Calculated properties

Ti6ZnSb (Pm-3, cubic) was studied in DFT (r2SCAN), where its magnetic moment equals 0.0 μB/atom.
C12H14N2O (P2_1, monoclinic) was studied in r2SCAN+rVV10, where its hole effective mass along [010] equals 7.0 m₀.
Within DFT (r2SCAN), MnFeAl2 (Cmmm, orthorhombic) is found to have an avg. Bader charge (Mn) of -0.50 e, an avg. Bader charge (Fe) of -0.85 e and an avg. Bader charge (Al) of 0.67 e.
Within DFT (r2SCAN), Y8ZnSe4S3 (R-3m, rhombohedral) is found to have a NN Y–S separation of 2.77 Å, a NN Y–Zn separation of 2.77 Å and a NN Y–Se separation of 2.90 Å.
CaTiIr (P4/nmm, tetragonal) was studied in DFT (r2SCAN), where its principal EFG component Vzz at the Ca site equals -0.73 ×10²¹ V/m², its Ca-site field-gradient asymmetry parameter equals 0.00, its size of the Ca NMR quadrupolar coupling CQ equals 0.717 MHz, its highest nuclear quadrupole resonance frequency of calcium equals 0.154 MHz, its principal EFG component Vzz at the Ti site equals 2.63 ×10²¹ V/m² and its Ti-site field-gradient asymmetry parameter equals 0.00.
Within r2SCAN+U, Cs2AgCeCl6 (Fm-3m, cubic) is found to have an energy separation to the next valence band of the same spin of 1.03 eV and an energy distance to the opposite-spin VBM of 1.00 eV.
Cr3MnB4 (Pmm2, orthorhombic) was studied in DFT (r2SCAN), where its resistivity × MFP, worst axis equals 34.3 ×10⁻¹⁶ Ω m².
Within r2SCAN+rVV10, Tl5SbSe6 (C2/m, monoclinic) is found to have an unscreened free-carrier plasma energy ħω_p of 1.62 eV, a smallest eigenvalue of the unscreened plasma frequency tensor of 1.33 eV, a lowest plasmon frequency of 14.31 eV, a total solar absorptance of an opaque surface of 52 %, a light transmittance τv of a 10 nm layer of 23 % and a width of the photon-energy range with hyperbolic dispersion of 0.00 eV.
Within DFT (r2SCAN), TmCoGe (Pnma, orthorhombic) is found to have a mean Bader atomic volume of thulium of 15.0 Å3, a mean Bader atomic volume of cobalt of 15.4 Å3 and a mean Bader atomic volume of germanium of 20.5 Å3.
β-silicon tetrabromide was studied in r2SCAN+rVV10, where its effective electron mass at 3° to the [101] direction equals 0.77 m₀, its b-axis electron effective mass equals 1.1 m₀ and its effective electron mass at 2° to the [10−1] direction equals 1.2 m₀.
AgAuS4 (P2/c, monoclinic) was studied in DFT (r2SCAN), where its formation enthalpy equals -0.1 eV per atom.
WNi6Zn (P4/mmm, tetragonal) was studied in DFT (r2SCAN), where its bulk modulus K equals 228 GPa.